Simulation summary

* amorphous SiO2 with 4.1 OH per nm², reaction (O)2ZrCl2* + H2O → (O)2ZrCl(OH)* + HCl (co-reactant's ligand exchange; following O-H* + ZrCl4 → O-ZrCl3* + HCl and then O-H* + O-ZrCl3* → (O)2ZrCl2* + HCl; the grafted Zr is bonded to two O and one OH of the surface), 1.45 nm² cell: HSE06-D3(BJ)//r²SCAN+rVV10 (remark: one patch of a glass that a learned potential made) lowest unoccupied orbital energy of the slab on the vacuum scale after the step, once any gaseous product has left -2.09 eV
* Ge(111), with one H on each top Ge atom, etch step (*Ge)SiF3 + HCl(g) → *GeH + SiClF3(g) (HCl breaking the last Si-Ge back bond), 1.25 nm² cell: HSE06-D3(BJ)//r²SCAN+rVV10 (remark: its k-points omit Γ, so the gap may be too wide) bottom of the slab's unoccupied states relative to vacuum at the end of the step, with any evolved gas removed -3.05 eV